RPBE at r2SCAN's lattice gives the (B_Si + N_Si) complex in diamond cubic elemental silicon (charge -1, C3v symmetry, local vibrational mode: the 2nd highest of 2, 2-fold degenerate) a harmonic frequency calculated in the 64-atom host supercell with one k-point of 640 cm-1.
RPBE at r2SCAN's lattice gives the (B_Si + S_O) complex in α-quartz silicon(IV) oxide (P3₂21) (charge 0, C1 symmetry, local vibrational mode: the highest of 4, mainly a stretch of O-B) (remark: its lab check passed, but had no case like this) a harmonic frequency ω of 1212 cm-1.